{"formula": "Hf(NH)F2* dissociation into HfF2* and NH* on the Hf/N-terminated HfN(100) surface", "xc": "harmonic transition-state theory on optB88-vdW//rev-vdW-DF2", "remark": "the same calculation in rev-vdW-DF2 missed its lab check on barriers", "log10 k_fwd (s⁻¹) at 200 °C": -8.0, "log10 k_fwd (s⁻¹) at 300 °C": -4.4, "log10 k_fwd (s⁻¹) at 400 °C": -1.8, "base-10 logarithm of the per-site reverse rate constant in s⁻¹ at 300 °C and unit coverages": 7.5}
{"formula": "reaction Co(iPr-dad)2* → Co(CH3CH(CH3)NCHCNCH(CH3)CH3)(iPr-dad)* + H* on Co/Si-terminated CoSi(100) precovered with 2.6 CH3 per nm²", "case": "1.56 nm² cell, iPr-dad: 1,4-diisopropyl-1,4-diazabutadiene", "xc": "harmonic transition-state theory on RPBE//rev-vdW-DF2", "remark": "the program warned about an electronic state; may be too fast, as any rise to the separated fragments isn't counted; the reactant is unbound in this method, so this means little", "log10 k_fwd (s⁻¹) at 200 °C": 8.2, "log10 k_fwd (s⁻¹) at 300 °C": 9.1, "log10 k_fwd (s⁻¹) at 400 °C": 9.8}
{"formula": "reaction AlH3(N(CH3)3)* → AlH3* + N(CH3)3* on Al-terminated γ-TiAl(110) precovered with 3.7 CH3CH(CH3)O per nm²", "case": "1.37 nm² surface supercell", "xc": "harmonic transition-state theory on rev-vdW-DF2", "remark": "this method missed its lab check on clean surfaces' barriers; the layer rearranges into a higher form than its reference, and a lower one may exist; it may split as it lands; the search may have missed a lower arrangement of the layer; the barrier may be far too high, as the top wasn't joined to the reactant; no saddle, as the path falls straight to the products; may be too fast, as any rise to the separated fragments isn't counted", "log10 k_fwd (s⁻¹) at 200 °C": 6.3, "log10 k_fwd (s⁻¹) at 300 °C": 7.7, "log10 k_fwd (s⁻¹) at 400 °C": 8.6}
{"formula": "SiH3I* → SiH2I* + H* on the Ni/Si-terminated NiSi(010) surface (lattice parameters b < a < c)", "xc": "harmonic transition-state theory on RPBE//rev-vdW-DF2", "remark": "it probably has a faster way to split", "log10 k_fwd (s⁻¹) at 200 °C": 12.5, "log10 k_fwd (s⁻¹) at 300 °C": 12.6, "log10 k_fwd (s⁻¹) at 400 °C": 12.7, "base-10 logarithm of the per-site reverse rate constant in s⁻¹ at 300 °C and unit coverages": 7.8, "log10 of the reaction probability per incident gas molecule at 300 °C": -2.2}
{"formula": "the reaction Mo(CH2CHCH2)Cp(CO)2* → MoCp(CO)2* + CH2CHCH2* on Mo(321) precovered with 1.8 (Cp) per nm²", "case": "1.67 nm² cell", "xc": "harmonic transition-state theory on r²SCAN+rVV10//rev-vdW-DF2", "remark": "the same calculation in rev-vdW-DF2 missed its lab check on clean surfaces' barriers; an adsorbate's ring lies on the surface, and has nearly left its metal; it may split as it lands; the barrier may be far too high, as the path may not begin at the reactant's lowest pose; DFT didn't follow the whole path; may be too fast, as any rise to the separated fragments isn't counted", "log10 k_fwd (s⁻¹) at 200 °C": 4.0, "log10 k_fwd (s⁻¹) at 300 °C": 5.8, "log10 k_fwd (s⁻¹) at 400 °C": 7.1}
{"formula": "the reaction CHCHCHCHCC* → CCHCHCHCC* + H* on Rh(100)", "xc": "harmonic transition-state theory on RPBE//rev-vdW-DF2", "log10 k_fwd (s⁻¹) at 200 °C": 7.3, "log10 k_fwd (s⁻¹) at 300 °C": 8.4, "log10 k_fwd (s⁻¹) at 400 °C": 9.2, "base-10 logarithm of the per-site reverse rate constant in s⁻¹ at 300 °C and unit coverages": 4.1}
{"formula": "Ir(100): cyclo[CCCH2CH2CHCHCH2CH2]* → cyclo[CCCH2CH2CCHCH2CH2]* + H*", "xc": "harmonic transition-state theory on rev-vdW-DF2", "remark": "this method missed its lab check on barriers", "log10 k_fwd (s⁻¹) at 200 °C": 11.9, "log10 k_fwd (s⁻¹) at 300 °C": 12.1, "log10 k_fwd (s⁻¹) at 400 °C": 12.3, "base-10 logarithm of the per-site reverse rate constant in s⁻¹ at 300 °C and unit coverages": 7.4}
{"formula": "the reaction CH3C(CH2)N* → CH3C(CH)N* + H* on Al/Cu-terminated θ-CuAl2(101)", "xc": "harmonic transition-state theory on RPBE//rev-vdW-DF2", "remark": "the surface itself rearranges", "log10 k_fwd (s⁻¹) at 200 °C": 0.1, "log10 k_fwd (s⁻¹) at 300 °C": 2.3, "log10 k_fwd (s⁻¹) at 400 °C": 3.9, "base-10 logarithm of the per-site reverse rate constant in s⁻¹ at 300 °C and unit coverages": 2.3}
{"formula": "decomposition of chemisorbed or physisorbed CH3CHCHC to surface-bound CH3CCHC and H on Co/Si-terminated CoSi2(110)", "xc": "harmonic transition-state theory on rev-vdW-DF2", "remark": "this method missed its lab check on barriers", "log10 k_fwd (s⁻¹) at 200 °C": 8.9, "log10 k_fwd (s⁻¹) at 300 °C": 9.6, "log10 k_fwd (s⁻¹) at 400 °C": 10.1, "base-10 logarithm of the per-site reverse rate constant in s⁻¹ at 300 °C and unit coverages": 9.4}
{"formula": "the reaction CH2NH2* → CH2* + NH2* on Sc/Si-terminated ScSi(010) (axes c < a < b)", "xc": "harmonic transition-state theory on rev-vdW-DF2", "remark": "this method missed its lab check on barriers", "log10 k_fwd (s⁻¹) at 200 °C": 1.7, "log10 k_fwd (s⁻¹) at 300 °C": 3.9, "log10 k_fwd (s⁻¹) at 400 °C": 5.4, "base-10 logarithm of the per-site reverse rate constant in s⁻¹ at 300 °C and unit coverages": -2.5}
{"formula": "step N2O* → NO* + N* on hfac-precovered Ru(0001) (1.3 hfac/nm²)", "case": "1.59 nm² cell, hfac: hexafluoroacetylacetonate", "xc": "harmonic transition-state theory on rev-vdW-DF2", "remark": "this method missed its lab check on clean surfaces' barriers", "log10 k_fwd (s⁻¹) at 200 °C": 12.1, "log10 k_fwd (s⁻¹) at 300 °C": 12.3, "log10 k_fwd (s⁻¹) at 400 °C": 12.4, "base-10 logarithm of the per-site reverse rate constant in s⁻¹ at 300 °C and unit coverages": -8.0, "log10 of the probability of reaction per impinging gas molecule at 300 °C, provided the layer does not block it": 0.0}
{"formula": "reaction iPr-amd* → CH3CH(CH3)NCCH3* + CH3CH(CH3)N* on Al-terminated NiAl(100)", "case": "iPr-amd: N,N'-diisopropylacetamidinate", "xc": "harmonic transition-state theory on RPBE//rev-vdW-DF2", "log10 k_fwd (s⁻¹) at 200 °C": 8.1, "log10 k_fwd (s⁻¹) at 300 °C": 8.8, "log10 k_fwd (s⁻¹) at 400 °C": 9.3, "base-10 logarithm of the per-site reverse rate constant in s⁻¹ at 300 °C and unit coverages": 2.6}
{"formula": "the reaction SiBrN(CH3)2* → SiN(CH3)2* + Br* on Si-terminated ZrSi2(021) (axes c < a < b)", "xc": "harmonic transition-state theory on optB88-vdW//rev-vdW-DF2", "remark": "the same calculation in rev-vdW-DF2 missed its lab check on barriers; the barrier may be too low, as DFT didn't follow the whole path", "log10 k_fwd (s⁻¹) at 200 °C": 10.9, "log10 k_fwd (s⁻¹) at 300 °C": 11.1, "log10 k_fwd (s⁻¹) at 400 °C": 11.3, "base-10 logarithm of the per-site reverse rate constant in s⁻¹ at 300 °C and unit coverages": 4.4}
{"formula": "reaction dmap* → CH3CHCH2N(CH3)CH3* + O* on Al-terminated Ni2Al3(10-11)", "case": "dmap: 1-dimethylamino-2-propoxide", "xc": "harmonic transition-state theory on optB88-vdW//rev-vdW-DF2", "remark": "the same calculation in rev-vdW-DF2 missed its lab check on barriers", "log10 k_fwd (s⁻¹) at 200 °C": 1.6, "log10 k_fwd (s⁻¹) at 300 °C": 3.7, "log10 k_fwd (s⁻¹) at 400 °C": 5.2, "base-10 logarithm of the per-site reverse rate constant in s⁻¹ at 300 °C and unit coverages": -11.3}
{"formula": "*Mo(CO)2 → *Mo(CO) + *CO on the Si-terminated (110) facet of Mo5Si3", "xc": "harmonic transition-state theory on RPBE//rev-vdW-DF2", "remark": "only an estimate, as no saddle converged", "log10 k_fwd (s⁻¹) at 200 °C": 4.1, "log10 k_fwd (s⁻¹) at 300 °C": 5.6, "log10 k_fwd (s⁻¹) at 400 °C": 6.6, "base-10 logarithm of the per-site reverse rate constant in s⁻¹ at 300 °C and unit coverages": 6.1}
{"formula": "reaction RhF6* → RhF5* + F* on Si-terminated MnP-type RhSi(011) (axes b < a < c) precovered with 10.1 F per nm²", "case": "1.58 nm² surface supercell", "xc": "harmonic transition-state theory on r²SCAN+rVV10//rev-vdW-DF2", "remark": "the same calculation in rev-vdW-DF2 missed its lab check on clean surfaces' barriers; the surface itself rearranges; it may split as it lands; the layer has a lower arrangement that the search missed; the saddle has no imaginary mode on a rigid slab; a structure isn't fully relaxed; the layer rearranges into a higher form than its reference, and a lower one may exist; may include a further rebuilding of the surface; may be too fast, as any rise to the separated fragments isn't counted", "log10 k_fwd (s⁻¹) at 200 °C": 12.8, "log10 k_fwd (s⁻¹) at 300 °C": 12.9, "log10 k_fwd (s⁻¹) at 400 °C": 13.0}
{"formula": "reaction Al(N(CH3)2)3* → Al(N(CH3)2)2* + N(CH3)2* on Al-terminated RuAl(100) precovered with 14.9 Al per nm²", "case": "1.61 nm² surface supercell", "xc": "harmonic transition-state theory on rev-vdW-DF2", "remark": "this method missed its lab check on clean surfaces' barriers; the surface itself rearranges; the layer is metastable; may be too fast, as any rise to the separated fragments isn't counted", "log10 k_fwd (s⁻¹) at 200 °C": 4.4, "log10 k_fwd (s⁻¹) at 300 °C": 6.0, "log10 k_fwd (s⁻¹) at 400 °C": 7.1}
{"formula": "SiHCl3* → SiCl3* + H* on the Si-terminated NbSi2(10-12) surface with 3.9 CH3O/nm² preadsorbed", "case": "1.53 nm² surface supercell", "xc": "harmonic transition-state theory on optB88-vdW//rev-vdW-DF2", "remark": "the same calculation in rev-vdW-DF2 missed its lab check on clean surfaces' barriers; it may split as it lands; the saddle is mainly another motion than the bond's breaking; may be too fast, as any rise to the separated fragments isn't counted", "log10 k_fwd (s⁻¹) at 200 °C": 9.1, "log10 k_fwd (s⁻¹) at 300 °C": 9.6, "log10 k_fwd (s⁻¹) at 400 °C": 9.9}
{"formula": "step MoCl5* + Si* -> MoCl4* + SiCl* over Mo/Si-terminated tetragonal-phase MoSi2(110)", "xc": "harmonic transition-state theory on r²SCAN+rVV10//rev-vdW-DF2", "remark": "the same calculation in rev-vdW-DF2 missed its lab check on barriers", "log10 of the site-normalized forward rate constant in s⁻¹ at unit coverages, 200 °C": 4.6, "log10 of the site-normalized forward rate constant in s⁻¹ at unit coverages, 300 °C": 6.0, "log10 of the site-normalized forward rate constant in s⁻¹ at unit coverages, 400 °C": 7.1, "base-10 logarithm of the per-site reverse rate constant in s⁻¹ at 300 °C and unit coverages": 3.2}
{"formula": "CH3C(CH3)N* → CH3C(CH2)N* + H* on Al/Cu-terminated η2-CuAl(001) (axes b < c < a)", "xc": "harmonic transition-state theory on r²SCAN+rVV10//rev-vdW-DF2", "remark": "the same calculation in rev-vdW-DF2 missed its lab check on barriers", "log10 k_fwd (s⁻¹) at 200 °C": 0.3, "log10 k_fwd (s⁻¹) at 300 °C": 2.3, "log10 k_fwd (s⁻¹) at 400 °C": 3.7, "base-10 logarithm of the per-site reverse rate constant in s⁻¹ at 300 °C and unit coverages": 3.0}
{"formula": "SiCl4* → SiCl3* + Cl* on the Si-terminated tetragonal WSi2(112) surface with 4.0 N(CH3)2/nm² preadsorbed", "case": "1.24 nm² surface supercell", "xc": "harmonic transition-state theory on RPBE//rev-vdW-DF2", "remark": "the barrier may be too low, as DFT didn't follow the whole path; may be too fast, as any rise to the separated fragments isn't counted; the reactant is unbound in this method, so this means little", "log10 k_fwd (s⁻¹) at 200 °C": 2.9, "log10 k_fwd (s⁻¹) at 300 °C": 4.7, "log10 k_fwd (s⁻¹) at 400 °C": 6.0}
{"formula": "reaction Co(Me-amd)2* + O* → Co(Me-amd)* + CH3NC(CH3)(O)NCH3* on Co(0001)", "case": "Me-amd: N,N'-dimethylacetamidinate", "xc": "harmonic transition-state theory on rev-vdW-DF2", "remark": "this method missed its lab check on barriers; the saddle has no imaginary mode on a rigid slab; the barrier may be too low, as DFT didn't follow the whole path; DFT didn't follow the whole path", "log10 of the site-normalized forward rate constant in s⁻¹ at unit coverages, 200 °C": -9.3, "log10 of the site-normalized forward rate constant in s⁻¹ at unit coverages, 300 °C": -5.3, "log10 of the site-normalized forward rate constant in s⁻¹ at unit coverages, 400 °C": -2.4, "base-10 logarithm of the per-site reverse rate constant in s⁻¹ at 300 °C and unit coverages": 6.5}
{"formula": "scission of Al(C2H5)3F* into Al(C2H5)2F* and C2H5* on Al-terminated ZrAl3 (110) in the D0₂₃ (ZrAl3-type) structure", "xc": "harmonic transition-state theory on rev-vdW-DF2", "remark": "this method missed its lab check on barriers", "log10 k_fwd (s⁻¹) at 200 °C": 7.5, "log10 k_fwd (s⁻¹) at 300 °C": 8.5, "log10 k_fwd (s⁻¹) at 400 °C": 9.3, "base-10 logarithm of the per-site reverse rate constant in s⁻¹ at 300 °C and unit coverages": 5.1}
{"formula": "reaction ScI3* + Al* → ScI2* + AlI* on Al/Sc-terminated Al3Sc(111) precovered with 16.4 Al per nm²", "case": "1.16 nm² surface supercell", "xc": "harmonic transition-state theory on r²SCAN+rVV10//rev-vdW-DF2", "remark": "the same calculation in rev-vdW-DF2 missed its lab check on clean surfaces' barriers; the surface itself rearranges; the layer rearranges into a lower form than its reference; an adsorbed state may be short-lived; a lower minimum lies just before the saddle; may be too fast, as any rise to the separated fragments isn't counted", "log10 of the site-normalized forward rate constant in s⁻¹ at unit coverages, 200 °C": 6.6, "log10 of the site-normalized forward rate constant in s⁻¹ at unit coverages, 300 °C": 7.6, "log10 of the site-normalized forward rate constant in s⁻¹ at unit coverages, 400 °C": 8.3}